cubic zinc-blende GaN with 16.7% of the cations substituted by Zn and 16.7% by Sn, stress-free, one quasi-random Ga32Zn8Sn8N48 cell by HSE06 on r2SCAN+rVV10 geometries (remark: this method missed its lab check) => computed VBM–CBM gap (counting any defect levels) 1.8 eV
SiH2Cl2 + SiHCl → SiH2ClSiHCl2 (insertion, gas phase) by ωB97X-D3(BJ) => reacting Si-Cl bond length in reactant 1 2.04 Å, Mayer's bond order for the reacting silicon-chlorine bond in the first-listed reactant 1.18, atomic charge of Si in the first reactant from Hirshfeld population analysis 0.35 e
the product complex of the gas-phase protolysis Ni(CH2CHCH2)2 + HI → Ni(CH2CHCH2)I + CH3CHCH2, singlet by ωB97X-D3(BJ) => S_rel (298 K, 1 bar, separated reactants as zero) -122.9 J/(mol K), net Hirshfeld charge on the first reactant moiety 0.24 e
M-phase (P21/c) Hf0.5Zr0.5O2 (111) film with 5 layers of metal ions and vacuum on both sides, Hf and Zr in alternate planes, with 4 × (O replaced by 2 F) on each face per 49 Å² cell by r2SCAN on r2SCAN+rVV10 geometries (remark: not checked against measurements) => unsigned vacuum potential jump ΔV_vac between opposite faces 0.01 eV